First-principles data

Formula  Symmetry  Functional  Remark  Result
ZnSnSe  P3m1  PBEsol  -  C13 46.52 GPa; C33 94.30 GPa; C44 32.53 GPa; polycrystalline Poisson's ratio ν (Hill average) 0.304; polycrystalline longitudinal elastic wave velocity v_l 3.734 km s⁻¹; polycrystalline transverse sound velocity 1.980 km s⁻¹
MnCuF6  R-3  PBEsol  not the ground state  C13 30.93 GPa; C33 102.6 GPa; C44 20.04 GPa; maximum atom-resolved spin moment 2.480 μB; polycrystalline Poisson's ratio ν (Hill average) 0.243; polycrystalline longitudinal elastic wave velocity v_l 3.885 km s⁻¹
Ti2ZrNi  P4/mmm  HSE06  -  C13 93.89 GPa; C33 174.5 GPa; C44 59.71 GPa; polycrystalline Poisson's ratio ν (Hill average) 0.304; polycrystalline longitudinal elastic wave velocity v_l 5.777 km s⁻¹; polycrystalline transverse sound velocity 3.068 km s⁻¹
Hf2Sn  I4/mmm  HSE06  -  C13 77.90 GPa; C33 195.3 GPa; C44 95.09 GPa; polycrystalline Poisson's ratio ν (Hill average) 0.283